Simulation summary

## aqueous conversion of [Sn(C6H4O2)2(H2O)2] (distorted octahedral, singlet, ligand bound by 4 phenolic O) to [Sn(C6H4O2)2(H2O)3] (pentagonal bipyramidal, singlet, ligand bound by 4 phenolic O), balanced by liquid water; ligand, in any protonation state: catecholate
PBE0-D3(BJ)/SMD//B3LYP-D4 with no outer waters results
remark: not checked against measurements
Gibbs energy change under standard-state conditions at 25 °C: 29.9 kJ/mol